First-principles data

We ran HSE06-D3//r2SCAN+rVV10 on AlCl3/In0.5Ga0.5As(110), clean surface (intact molecule, surface coverage 0.69 nm^-2) (remark: the same calculation in r2SCAN+rVV10 missed its lab check; the alloy is an ordered stand-in) and found that its adsorption energy with respect to 1/2 Al2Cl6(g) is -1.73 eV.